Formula & Space group & Case & Theory & Electrical resistivity at 300 K [μΩ-cm] \\
\hline
hexagonal C$_2$InMgTi$_4$ & P-6m2 & - & r2SCAN meta-GGA & 17.7 \\
monoclinic Mg$_2$Si$_2$Y & C2/m & - & GGA-PBEsol & 17.7 \\
NbTa3Si2 & Fmm2 & - & r2SCAN meta-GGA & 39.4 \\
tetragonal Au$_2$MgSc & P4/mmm & - & r2SCAN meta-GGA & 13.9 \\
trigonal LaP$_2$Pt$_2$Sr & P-3m1 & - & GGA-PBEsol & 20.8 \\
Ir3Zn & I4/mmm & - & r2SCAN meta-GGA & 9.4 \\
cubic IrNiV$_6$ & Pm-3 & - & GGA-PBEsol & 64.7 \\
orthorhombic CInTi$_3$ & Cmmm & - & r2SCAN meta-GGA & 54.8 \\
tetragonal AlLaZn & P4/nmm & - & r2SCAN meta-GGA & 47.4 \\
hexagonal Al$_2$Ni$_4$ScZr & P-6m2 & - & r2SCAN meta-GGA & 31.3 \\
TiAlC2 & P4/mmm & - & GGA-PBEsol & 17.4 \\
Au2Ag2SnSb & R3m & - & GGA-PBEsol & 30.1 \\
Sc3Ru3BP2 & P-62m & - & GGA-PBEsol & 36.9 \\
rhombohedral Ru$_2$Ta$_2$W$_3$ & R-3m & - & r2SCAN meta-GGA & 55.9 \\
tetragonal AgAlLaSi$_2$ & I4mm & - & GGA-PBEsol & 25.5 \\
trigonal AuY$_3$Zn$_2$ & P-3m1 & - & r2SCAN meta-GGA & 51.9 \\
tetragonal HfPdRhZn & I-4m2 & in the HfRhNiZn lattice & r2SCAN meta-GGA & 9.5 \\
hexagonal C$_2$InSeZr$_4$ & P-6m2 & - & r2SCAN meta-GGA & 18.7 \\
orthorhombic ordered YIn$_{0.5}$Ga$_{0.5}$ & Amm2 & - & r2SCAN meta-GGA & 49.8 \\
HfNbTi2C4 & Pmm2 & - & GGA-PBEsol & 17.4 \\
hexagonal Pd$_2$SnZr & P6$_3$/mmc & - & r2SCAN meta-GGA & 45.1 \\
orthorhombic MoNb$_2$TaW$_2$ & Cmmm & - & GGA-PBEsol & 5.6 \\
hexagonal C$_2$GaGeW$_4$ & P-6m2 & - & GGA-PBEsol & 30.8 \\
hexagonal HfN$_6$Nb$_5$ & P-6m2 & - & GGA-PBEsol & 23.5 \\